Crystal; Symmetry; Functional; Remark; Formation energy [eV atom⁻¹]
trigonal iron sulfide (Fe2S3); P-31c, #163; r²SCAN; doubtful; -0.38
cubic zirconium indium nitride (Zr3InN); Pm-3m, #221; r²SCAN; -; -0.98
Ru4Cu5Al3; P3m1; MACE-MPA-0 (machine-learned potential); -; -0.12
monoclinic BiSbTe3; Cc, #9; revTPSS; -; -0.10